rev-vdW-DF2//r²SCAN+rVV10 gives the reaction Ru(tmm)(CO)3 → C7H5O3Ru* + H* (by C-H scission; Ru(tmm)(CO)3 = tricarbonyl(trimethylenemethane)ruthenium) at a full inhibitor layer of acetylacetone (enol) (bound by Hacac → C5H7O2* + ½ H2; 2.7 per nm²) on pristine Co(0001) (surface cell area 1.47 nm²) (remark: not checked against measurements; the inhibitors move aside, over an unknown barrier) a ΔE_rxn (separated reactants → adsorbed products) of 0.94 eV.
r²SCAN+rVV10 gives the reaction [C6H6N]* + Ru(EtCp)2 → EtCp* + [C6H6N]Ru(EtCp) (Ru(EtCp)2 = bis(ethylcyclopentadienyl)ruthenium) at a full inhibitor layer of aniline (bound by aniline → C6H6N* + ½ H2; 5.4 per nm²), less one molecule per cell, on pristine Cu(111) (surface cell area 1.48 nm²) (remark: not checked against measurements; a surface atom is drawn up, over an unknown barrier) a ΔE, separated reactants → separated products of 4.37 eV.
r²SCAN on r²SCAN+rVV10 geometries predicts that the reaction C=C + HF → C(F)-CH of one molecule with one C=C bond in amorphous hydrogenated carbon (a-C:H) containing 36 at.% hydrogen (C96H54 model) (at one 1.35 Å bond picked for a low transition state, with the attacked C bonded to 3 C, and the double bond's other C to 3 C at angles of 109° and 115° to the bond) (remark: the same calculation in r2SCAN+rVV10 missed its lab check on reaction energies; the glass is a bond-switching model) has a reaction energy relative to the gas-phase molecule and the pristine glass (negative = exothermic) of 0.10 eV.
r²SCAN+rVV10//rev-vdW-DF2 predicts that the reaction TaH3Cp2* + H* → TaH2Cp2* + H2* on Si-terminated TaSi2(10-12) (remark: this method puts whole depositions too far uphill) has an energy change of the surface reaction, each species adsorbed on its own of -0.19 eV.
rev-vdW-DF2 gives the reaction Hhfac* → hfac* + H* on Al-terminated θ-CuAl2(001) (Hhfac: hexafluoroacetylacetone (enol), hfac: hexafluoroacetylacetonate) (remark: not checked against measurements; the surface itself rearranges) an energy change of the surface reaction, each species adsorbed on its own of -0.60 eV.
r²SCAN+rVV10//rev-vdW-DF2 gives Rh(CO)* → Rh* + CO* on Rh(111) with 7.9 preadsorbed O atoms per nm² (supercell area of 1.01 nm²) (remark: this method puts whole depositions too far uphill; the layer rearranges into a higher form than its reference, and a lower one may exist; the search may have missed a lower arrangement of the layer; the slab's lower magnetic state isn't used) an energy change of the surface reaction, each species adsorbed on its own of -0.14 eV.
ωB97M-V//r²SCAN+rVV10 gives the reaction [C5H7O2]* + Hf(MeCp)2Me(OMe) → Me* + [C5H7O2]Hf(MeCp)2(OMe)* (Hf(MeCp)2Me(OMe) = methoxo(methyl)bis(methylcyclopentadienyl)hafnium) at a full inhibitor layer of acetylacetone (enol) (bound by Hacac + OH* → C5H7O2* + H2O; 3.3 per nm²) on amorphous HfO2 with 6.7 OH per nm² (1.19 nm² cell) (remark: not checked against measurements; a product has no bond to the surface, and might desorb; one patch of a glass that a learned potential made) a ΔE_rxn (separated reactants → adsorbed products) of -0.14 eV.
RPBE//rev-vdW-DF2 gives the elementary step CH2NH2* + * → CHNH2* + H* on Ir(111) (remark: not checked against measurements) an energy change of the surface reaction, each species adsorbed on its own of -0.04 eV.
RPBE//rev-vdW-DF2 predicts that MoOBr(ads) → MoO(ads) + Br(ads) on Si-terminated Mo3Si(110) (remark: this method puts whole depositions too far uphill) has an energy change of the surface reaction, each species adsorbed on its own of 0.56 eV.
r²SCAN+rVV10 predicts that the reaction Hf(MeCp)2Me(OMe) → Hf(MeCp)2(OMe)* + Me* (Hf(MeCp)2Me(OMe) = methoxo(methyl)bis(methylcyclopentadienyl)hafnium) on bare cubic TaN(100), distorted (surface cell area 1.54 nm²) (remark: not checked against measurements; a structure isn't fully relaxed; the ideal slab's distortion is peculiar to this cell) has a ΔE_rxn (separated reactants → adsorbed products) of -2.75 eV.
rev-vdW-DF2//r²SCAN+rVV10 predicts that the reaction [C2H2N3]H* + HfCp(NMe2)3 → [C2H2N3]Hf(C5H5)(NMe2)2* + HNMe2 (HfCp(NMe2)3 = (cyclopentadienyl)tris(dimethylamido)hafnium) at a full inhibitor layer of 1,2,4-triazole (bound by triazole → C2H3N3*; 3.8 per nm²), less one molecule per cell, on pristine Ru(0001) (surface cell area 1.57 nm²) (remark: not checked against measurements; the separated products may be too high) has a ΔE, separated reactants → separated products of -0.24 eV.
rev-vdW-DF2//r²SCAN+rVV10 predicts that the reaction H* + H* → H2(g) (recombinative desorption; both atoms leave one Si atom) with both atoms from the first of two neighbouring top atoms that aren't dimerised (SiH-H and SiH-H) on H-covered Ge(001)-2×1, with its top layer of Si (2.56 nm² supercell) (remark: not checked against measurements) has a reaction energy including product desorption of 1.47 eV, a surface reaction energy excluding product desorption of 1.42 eV and a product desorption energy of 0.05 eV.
RPBE//rev-vdW-DF2 predicts that the reaction SiCl3CH3* → SiCl2CH3* + Cl* on Si-terminated NiSi2(111) (remark: not checked against measurements) has an energy change of the surface reaction, each species adsorbed on its own of -0.62 eV.
optB88-vdW//r²SCAN+rVV10 predicts that the reaction N-H* + WOCl4 → N-WOCl3* + HCl on amorphous Si3N4 with 4.3×10¹⁴ cm⁻² NH2 and 4.3×10¹⁴ cm⁻² NH (surface cell area 1.16 nm²) (remark: not checked against measurements; its edge-sharing tetrahedra may be unusually reactive; one patch of a glass that a learned potential made; the slab has a lower form) has a ΔE_rxn (separated reactants → adsorbed products) of -0.79 eV, a ΔE, separated reactants → separated products of -0.47 eV, an annealed-surface reaction energy, separated reactants to separated products of -0.61 eV and a by-product desorption energy of 0.32 eV.
r²SCAN+rVV10//rev-vdW-DF2 predicts that CHNH2(a) → CNH2(a) + H(a) on Ti5Si3(0001)-Si/Ti (remark: not checked against measurements; run without spin, with rev-vdW-DF2's change with spin added; the program warned about an electronic state) has an energy change of the surface reaction, each species adsorbed on its own of -0.96 eV.
optB88-vdW//r²SCAN+rVV10 gives the reaction [C2H5O]* + Ru(EtCp)2 → EtCp* + [C2H5O]Ru(EtCp) (Ru(EtCp)2 = bis(ethylcyclopentadienyl)ruthenium) at a full inhibitor layer of ethanol (bound by EtOH + OH* → C2H5O* + H2O; 4.7 per nm²), less one molecule per cell, on OH-terminated amorphous Ta2O5 (4.7 OH nm⁻²) (surface cell area 1.27 nm²) (remark: not checked against measurements; one patch of a glass that a learned potential made; the slab has a lower form) a ΔE, separated reactants → separated products of 2.43 eV.
rev-vdW-DF2//r²SCAN+rVV10 predicts that the reaction O-H* + (O)2Ti(OiPr)2* → (O)3Ti(OiPr)* + iPrOH (later ligand exchange; following O-H* + Ti(OiPr)4 → O-Ti(OiPr)3* + iPrOH and then O-H* + O-Ti(OiPr)3* → (O)2Ti(OiPr)2* + iPrOH; the grafted Ti is bonded to two O of the surface) on hydroxylated anatase TiO2(001) with 4.7 terminal OH/nm² (1.28 nm² supercell) (remark: not checked against measurements; may be largely strain) has a reaction energy including product desorption of 1.05 eV, a surface reaction energy excluding product desorption of 0.33 eV and a product desorption energy of 0.72 eV.
HSE06-D3(BJ)//r²SCAN+rVV10 predicts that the reaction H* + H* → H2(g) (recombinative desorption) at the two atoms of one dimer (Si-H and Ge-H) on otherwise clean Si0.75Ge0.25(001)-(2×1) strained to the Si lattice constant (−1.0%) (2.36 nm² supercell) (remark: not checked against measurements; one random arrangement of the alloy; other bonds change too; the surface rearranged as it relaxed) has a reaction energy including product desorption of 1.55 eV, a surface reaction energy excluding product desorption of 1.45 eV and a product desorption energy of 0.11 eV.
optB88-vdW//rev-vdW-DF2 predicts that the elementary step cyclo[C(CH2CH3)(SiH3)CHCHCHCH]* → C5H4Et* + SiH3* on CsCl-type RuSi(110) (Ru/Si termination) (remark: not checked against measurements) has an energy change of the surface reaction, each species adsorbed on its own of -0.09 eV.
optB88-vdW//rev-vdW-DF2 gives the reaction Co(CO)* → Co* + CO* on Si-terminated CoSi2(111) precovered with 2.7 Co per nm² (supercell area of 1.12 nm²) (remark: this method puts whole depositions too far uphill; the program warned about an electronic state) an energy change of the surface reaction, each species adsorbed on its own of -0.11 eV.
RPBE//rev-vdW-DF2 gives the surface reaction CH3N(C)CH3(ads) + O(ads) → CH3N(C)CH2(ads) + OH(ads) on W(110) (remark: not checked against measurements) an energy change of the surface reaction, each species adsorbed on its own of 1.03 eV.
r²SCAN on r²SCAN+rVV10 geometries gives the reaction Si-F + NH3 → Si-NH2 + HF of one molecule with one Si-F bond in fluorosilicate glass (SiOF) with 7% F (modelled as Si36F8O68) (at one 1.58 Å bond picked as typical, with the attacked Si bonded to F at 1.58, O at 1.61, O at 1.61 and O at 1.61 Å, and the leaving F to 1 Si) (remark: the same calculation in r2SCAN+rVV10 missed its lab check on reaction energies; the glass is a bond-switching model) a reaction energy E_rxn (w.r.t. the isolated molecule and bare glass, by-product outgassed, negative if downhill) of 0.85 eV.
r²SCAN+rVV10 predicts that the reaction Ru(tmm)(CO)3 → Ru(tmm)(CO)2* + CO (Ru(tmm)(CO)3 = tricarbonyl(trimethylenemethane)ruthenium) at a full inhibitor layer of (dimethylamino)trimethylsilane (bound by SiMe3(NMe2) + H* → SiC3H9* + C2H7N; 2.5 per nm²), less one molecule per cell, on disordered RuO2 on Ru(0001) with an OH density of 3.8 nm⁻² (ruthenium native-oxide model) (surface cell area 1.57 nm²) (remark: not checked against measurements; one patch of a glass that a learned potential made) has a ΔE, separated reactants → separated products of -0.75 eV.
optB88-vdW//rev-vdW-DF2 predicts that SiBrI2* → SiBrI* + I* on the Si-terminated (10-11) surface of hexagonal MoSi2 (remark: not checked against measurements; the surface itself rearranges) has an energy change of the surface reaction, each species adsorbed on its own of -0.88 eV.
optB88-vdW//r²SCAN+rVV10 gives the reaction O-[C4H12NSi]* + Ru(EtCp)2 → O-Ru(EtCp)* + [C4H12NSi]EtCp (Ru(EtCp)2 = bis(ethylcyclopentadienyl)ruthenium) at a full inhibitor layer of bis(dimethylamino)dimethylsilane (bound by SiMe2(NMe2)2 + H* → SiC4H12N* + C2H7N; 0.7 per nm²) on model SiOCH: methylated a-SiO2, 2.8 Si-CH3 nm⁻², 1.4 OH nm⁻² (surface cell area 1.45 nm²) (remark: not checked against measurements; one patch of a glass that a learned potential made; the slab may have a lower form) a ΔE_rxn (separated reactants → adsorbed products) of 2.52 eV and a ΔE, separated reactants → separated products of 3.40 eV.
rev-vdW-DF2 gives CH3CH2CH3(a) → CH3CH2CH2(a) + H(a) on RhAl(110)-Al/Rh (remark: not checked against measurements) an energy change of the surface reaction, each species adsorbed on its own of 0.28 eV.
HSE06-D3(BJ)//r²SCAN+rVV10 predicts that the reaction O-H* + Hf(NMe2)4 → O-Hf(NMe2)3* + HNMe2 (Hf(NMe2)4 = tetrakis(dimethylamido)hafnium) at a full inhibitor layer of (dimethylamino)trimethylsilane (bound by SiMe3(NMe2) + H* → SiC3H9* + C2H7N; 2.7 per nm²), less one molecule per cell, on W native oxide, modeled as a-WO3 with 4.1 OH/nm² (surface cell area 1.46 nm²) (remark: not checked against measurements; its electronic state is in doubt; may be too low, as electrons probably enter the slab's coarsely sampled conduction band; one patch of a glass that a learned potential made) has a ΔE_rxn (separated reactants → adsorbed products) of -0.26 eV and a ΔE, separated reactants → separated products of -0.17 eV.
RPBE//r²SCAN+rVV10 gives the reaction O-GaMe2* + H2O → O-GaMe(OH)* + CH4 (co-reactant's ligand exchange; following O-H* + GaMe3 → O-GaMe2* + CH4; the grafted Ga is bonded to two O of the surface) on amorphous InGaZnO4 with a surface OH concentration of 6.9 per nm² (1.16 nm² supercell) (remark: not checked against measurements; one patch of a glass that a learned potential made; other bonds change too) an energy of reaction between isolated reactants and isolated products of -0.50 eV, a reaction energy from separated reactants to adsorbed products, before desorption of -0.42 eV and a product desorption energy of -0.08 eV.
RPBE//rev-vdW-DF2 predicts that the surface reaction SiCl2OC(CH3)(CHC(CH3)(O))(ads) → acac(ads) + SiCl2(ads) on MnP-type RhSi(011) with Si termination (lattice parameters b < a < c) (acac: acetylacetonate) (remark: not checked against measurements) has an energy change of the surface reaction, each species adsorbed on its own of 0.32 eV.
r²SCAN+rVV10 gives the etch step (*Ge)SiF3 + F(g) → *Ge• + SiF4(g) (F• breaking the last Si-Ge back bond, from the Si side; once the site has reacted with 2 F2; Ge in place of three of the site's Si neighbours) on Si(100)-(2×1), with one F on each dimer atom (1.18 nm² cell) (remark: not checked against measurements) an E_rxn, isolated reactants to isolated products of -4.32 eV, a reaction energy from the separated reactants to the adsorbed products, before desorption of -4.85 eV and an E_des of the gaseous product of 0.53 eV.
optB88-vdW//r²SCAN+rVV10 gives the reaction Hacac → acac* + H* (by O-H scission, with the H going to the surface's N; Hacac = acetylacetone (enol)) on pristine (100) surface of TiN (surface cell area 1.16 nm²) (remark: not checked against measurements) a ΔE_rxn (separated reactants → adsorbed products) of -1.45 eV.
rev-vdW-DF2//r²SCAN+rVV10 predicts that the reaction Ga (second layer) + Ge (top layer) → Ga (top layer) + Ge (second layer) (direct exchange between the top two layers; the two bonded atoms swap places directly, with no adatom or vacancy to help) on clean Ge(001) 2×1 (2.56 nm² supercell) (remark: not checked against measurements) has a net energy change on reaction, ΔE of -0.28 eV and a ΔEr (product at best site found) of -0.36 eV.